Calculations on Y2TaNbO8 in C222, no. 21 (uniaxially strained by +2.4% along [001]) with DFT-PBE (remark: doubtful) yield a hole mass (harmonic mean over directions) of 2.876 m_e.

With PW91, we obtain for HfNiSi in F-43m, no. 216 a hole mass (harmonic mean over directions) of 0.708 m_e, a shear modulus (Hill average) of 89.72 GPa, a Young's modulus (Hill average) of 226.5 GPa, an elastic constant C11 of 274.3 GPa and an elastic constant C12 of 101.1 GPa.

With DFT-r2SCAN, we obtain for a sheet of AlSe a hole mass (harmonic mean over directions) of 0.732 m_e.

Calculations on CsRbMg2Br6 in P-6m2 with DFT-PBE yield a hole mass (harmonic mean over directions) of 1.520 m_e.

Calculations on Cs2S3 in Cmc2_1, no. 36 with DFT-PBE yield a hole mass (harmonic mean over directions) of 3.987 m_e.

Calculations on InBN2 in Pmn2_1, no. 31 with r²SCAN+rVV10 yield a hole mass (harmonic mean over directions) of 0.593 m_e.

With DFT-PBE, we obtain for La4PO4Cl in C2/m, no. 12 (remark: doubtful) a hole mass (harmonic mean over directions) of 0.666 m_e.

Calculations on Tl6SiGeF14 in Cmmm (+2.4% biaxial strain in the (100) plane) with DFT-PBEsol (remark: doubtful) yield a hole mass (harmonic mean over directions) of 1.123 m_e.

With GFN1-xTB (tight binding), we obtain for AgCu5I6 in Pm, no. 6 (uniaxially strained by +1.5% along [010]) a hole mass (harmonic mean over directions) of 0.843 m_e, an energy relative to the unstrained cell of 0.955 meV/atom and a uniaxial stress, positive in tension of 0.671 GPa.

With DFT-PBEsol, we obtain for LaZrNO2 in I2_12_12_1, no. 24 a hole mass (harmonic mean over directions) of 1.176 m_e.

With DFT-PBE, we obtain for B3N2P in Imm2 (+0.8% uniaxial strain along [100]) (remark: doubtful) a hole mass (harmonic mean over directions) of 0.381 m_e.

With rSCAN, we obtain for CaB2SnO6 in R-3 a hole mass (harmonic mean over directions) of 2.525 m_e.

Calculations on TiC2O6 in C222, no. 21 with optB88-vdW (remark: doubtful) yield a hole mass (harmonic mean over directions) of 2.037 m_e.

With DFT-PBE, we obtain for TiBr4 in C2/c, no. 15 (ε_biax = -1.2% in the (001) plane) a hole mass (harmonic mean over directions) of 0.917 m_e.

Calculations on Y2Sc2GaN5 in R3m, no. 160 with MS2 yield a hole mass (harmonic mean over directions) of 0.600 m_e.

With DFT-r2SCAN, we obtain for Ag3VO4 in C2/c (-0.75% biaxial strain in the (001) plane) a hole mass (harmonic mean over directions) of 1.250 m_e, an energy relative to the unstrained cell of 0.296 meV/atom and a mean in-plane stress, positive in tension of -0.446 GPa.

With DFT-r2SCAN, we obtain for Lu2Ge2O5 in P-3m1, no. 164 (1.5 GPa) a hole mass (harmonic mean over directions) of 1.528 m_e.

With r²SCAN+rVV10, we obtain for Cd4HgS5 in Imm2, no. 44 a hole mass (harmonic mean over directions) of 0.299 m_e.

With DFT (LDA), we obtain for W3MoSe6Te2 in Pmm2, no. 25 (+1.8% shear deformation between [010] and [001]) a hole mass (harmonic mean over directions) of 0.983 m_e.

With r²SCAN+rVV10, we obtain for CdH2O2 in P-3m1, no. 164 (uniaxially strained by +4.5% along [11-20]) a hole mass (harmonic mean over directions) of 1.149 m_e, an energy relative to the unstrained cell of 4.957 meV/atom and a uniaxial stress, positive in tension of 3.827 GPa.

Calculations on MgCdZn2S4 in P3m1, no. 156 (uniaxially strained by -1% along [0001]) with DFT-PBE yield a hole mass (harmonic mean over directions) of 0.535 m_e, an energy relative to the unstrained cell of 0.695 meV/atom and a uniaxial stress, positive in tension of -0.901 GPa.

With DFT-PBEsol, we obtain for double perovskite Cs2AgInF6 (uniaxially strained by -1.5% along [001]) (remark: doubtful) a hole mass (harmonic mean over directions) of 1.820 m_e.

With DFT (LDA), we obtain for Ba3SrTe4 in Pm-3m, no. 221 (uniaxially strained by +2% along [110]) a hole mass (harmonic mean over directions) of 0.324 m_e, an energy relative to the unstrained cell of 1.935 meV/atom and a uniaxial stress, positive in tension of 0.792 GPa.

Calculations on Ni2Ti2N3F3 in R3, no. 146 (ε_biax = +2% in the (0001) plane) with DFT-PBE (remark: doubtful) yield a hole mass (harmonic mean over directions) of 3.237 m_e.

With AM05, we obtain for LaSiGeTaO8 in I-4m2, no. 119 (ε_biax = -0.75% in the (100) plane) (remark: doubtful) a hole mass (harmonic mean over directions) of 0.949 m_e.

With LAK, we obtain for SrSnO3 in Imma, no. 74 (remark: doubtful) a hole mass (harmonic mean over directions) of 1.717 m_e.

Calculations on trigonal Se in P3221 (-1% uniaxial strain along [0001]) with optB88-vdW yield a hole mass (harmonic mean over directions) of 0.302 m_e, an energy relative to the unstrained cell of 0.453 meV/atom and a uniaxial stress, positive in tension of -0.571 GPa. Experiment gives unstrained Se (trigonal, P3121) a hole mass of 1.4 m_e (density-of-states).

Calculations on Mg3SeTe2 in C2/m, no. 12 with DFT (LDA) (remark: doubtful: the gap is so narrow that the bands may be inverted) yield a hole mass (harmonic mean over directions) of 0.298 m_e.

Calculations on LaTeF in P4/nmm, no. 129 with revPBE yield a hole mass (harmonic mean over directions) of 0.397 m_e.

Calculations on InAlO3 in R3, no. 146 (+2.25% biaxial strain parallel to (0001), zero out-of-plane strain) with DFT (LDA) (remark: doubtful) yield a hole mass (harmonic mean over directions) of 3.175 m_e.

With DFT-PBE, we obtain for GeSi3O8 in Cmmm, no. 65 a hole mass (harmonic mean over directions) of 1.277 m_e.

With optB88-vdW, we obtain for ScInN2 in P4/mmm, no. 123 (remark: doubtful: the gap is so narrow that the bands may be inverted) a hole mass (harmonic mean over directions) of 0.539 m_e.